First-principles data

Compound; System; Theory; Remark; Transition level above valence band of GaN (+1/0) [eV]
V_O near the SiO2/GaN interface on the polar faces of GaN; 2.7 Å into amorphous SiO2 from interface 2 (N face, (000-1), of GaN), site bonded to 2 Si; DFT (r2SCAN); "one site in one model; a metastable level in HSE06; the same calculation in HSE06 missed its lab check"; 1.94